Simulation summary

r²SCAN + Landauer transport gives H solute at the bcc Mo Σ3 (110) twist boundary (interstitial dopant, areal concentration 2.37×10¹⁸ m⁻²) (remark: this method missed its lab check on pure metals' clean boundaries; may not be converged) an excess specific resistance relative to the clean boundary of 0.038 fΩ m², an areal resistance of 0.798 fΩ m², a 1 − T̄ (T̄ = mean electron transmission probability) of 48.0 % and an area-normalised Landauer conductance, G/A of 0.6015 ×10¹⁵ S/m².